* LiInTe2 (P-3m1): r2SCAN volume 27 Å3/atom
* ordered CdS0.5Se0.5 (I4_1/amd), (001) plane strained biaxially by -0.75%: HISS volume 21 Å3/atom
* HfVW (P4/nmm): AM05 volume 16 Å3/atom
* K2CaSn2S4 (C2/m): r2SCAN volume 31 Å3/atom